compound, symmetry, system, measured, functional, remark, result
Na2ScTiO4, "P2/m, No. 10", +0.8% (001) biaxial strain, -, PBEsol, -, V/N 11 Å³/atom
CdS (cadmium sulfide), "P6_3mc, No. 186", P63mc starting geometry, "CdS (hexagonal, P63mc): static permittivity = 8.9 (single crystal)", PBEsol, doubtful, total (electronic + ionic) dielectric constant 10
Cu2NbVO6, R3, -1.5% uniaxial strain along [0001], -, r2SCAN0, -, computed direct band gap 2.397 eV
Ba4AlInSn2As2, "Pm, No. 6", -, -, WC, doubtful: it includes the strain energy of another functional's geometry, ΔHf -0.7 eV/atom
Zn2Al2N2SO, "Pm, No. 6", fixed Zn2Ga2N2SO cell, -, SevenNet-l3i5 (machine-learned potential), -, incompressibility 81 GPa
Ge8S3Se4Te, "P4/mmm, No. 123", -, -, PBEsol, -, ΔHf -0.2 eV/atom
C6H2Cl2O4, "P2_1/c, No. 14", -, -, TASK, -, directional harmonic mean hole mass ⟨1/mh*⟩⁻¹ 3.052 m_e
La2PAs, "P4/mmm, No. 123", -, -, PBEsol, -, N(E) within ~0.2 eV of EF 0.110 states/eV per atom; VRH shear modulus G 44.38 GPa; VRH-averaged elastic modulus E 111.1 GPa; stiffness matrix element C11 130.6 GPa; stiffness matrix element C12 68.95 GPa; stiffness matrix element C13 24.31 GPa